| Formula | Space group | System | Theory | Remark | Energy of substitution [eV] |
|---|---|---|---|---|---|
| Al4PAs3 | Pmn21 | Zn substituting for Al (site 3 of 4), 1 in 16 | AM05 | doubtful: it includes the strain energy of another functional's geometry | 1.32 |
| MgMo3S4 | P-1 | Sc substituting for Mg, 1 in 4 | r²SCAN+D3(BJ) | - | -0.53 |
| trigonal SnPtSe4 | P-3m1 | gallium on the tin site, 1 in 4 | rev-vdW-DF2 | - | -0.09 |
| MnP-type PdSi | Pnma | Pt substituting for Pd, 1 in 16 | DFT-PBEsol | - | -0.28 |
| rhombohedral Ge2Si3C2 | R3m | arsenic on the germanium site (site 1 of 4), 1 in 12 | DFT-HSE06 | - | -0.21 |
| orthorhombic Sb2S3 | - | gold on the antimony site (5-fold site), 1 in 16 | DFT (LDA) | doubtful: it includes the strain energy of another functional's geometry | 1.80 |
| triclinic Cd2Zn5Te7 | P1 | copper on the zinc site (site 2 of 5), 1 in 10 | DFT-r2SCAN | - | 1.32 |
| A15 V3Sb | - | indium on the antimony site, 1 in 8 | DFT-HSE06 | - | 1.80 |
| monoclinic Sb4O5Cl2 | P2_1/c | tellurium on the chlorine site, 1 in 8 | optB86b-vdW | doubtful: it includes the strain energy of another functional's geometry | 2.96 |
| wurtzite InN | P63mc | Na substituting for In, 1 in 24 | PET-OMat-S+D3(BJ) (machine-learned potential) | - | 2.53 |
| trigonal NbTi2Si3C6 | P3m1 | indium on the titanium site (site 1 of 2), 1 in 6 | DFT-r2SCAN | - | 2.28 |
| monoclinic InTe | C2/m | tin on the indium site (site 2 of 3), 1 in 18 | r²SCAN+D3(BJ) | doubtful | 1.06 |
| Ba2MgAl2As4 | P-1 | Na substituting for Mg, 1 in 4 | PET-OMAD-S+D3(BJ) (machine-learned potential) | - | 0.73 |
| triclinic AgVO3 | P1 | mercury on the silver site (site 2 of 4), 1 in 8 | vdW-DF-cx | doubtful: it includes the strain energy of another functional's geometry | -0.05 |
| tetragonal Sc3RuAl2 | P4/mmm | iron on the ruthenium site, 1 in 4 | DFT-HSE06 | - | 2.37 |
| rhombohedral Ta6C3N | R3 | germanium on the carbon site (site 3 of 3), 1 in 12 | DFT-HSE06 | doubtful: it includes the strain energy of another functional's geometry | 4.56 |
| rhombohedral Mg2InCr3S8 | R-3m | chlorine on the sulfur site (next to 3 Cr and 1 Mg), 1 in 16 | DFT-HSE06 | not the ground state; doubtful: it includes the strain energy of another functional's geometry | 0.33 |
| triclinic BaSrCu | P1 | gold on the copper site (site 2 of 2), 1 in 12 | PET-OMat-S (machine-learned potential) | - | -1.31 |
| tetragonal CaRu2P2 | I4/mmm | magnesium on the calcium site, 1 in 5 | DFT-HSE06 | - | 1.38 |
| orthorhombic SbN2F5 | Immm | carbon on the nitrogen site, 1 in 8 | DFT (LDA) | doubtful: it includes the strain energy of another functional's geometry | 5.11 |
| orthorhombic Pt3Ge2 | Cmcm | rhenium on the platinum site (10-fold site), 1 in 18 | DFT-HSE06 | - | 2.03 |
| orthorhombic Sc4AsTe3 | Cmmm | antimony on the arsenic site, 1 in 4 | DFT-r2SCAN | - | 1.09 |
| rhombohedral Cd2Zn2S3Te | R3m | iodine on the tellurium site, 1 in 4 | DFT (LDA) | doubtful: it includes the strain energy of another functional's geometry | 0.08 |
| HfTiSi2O8 | Pm | S substituting for O (site 8 of 8), 1 in 32 | DFT-PBEsol | - | 4.62 |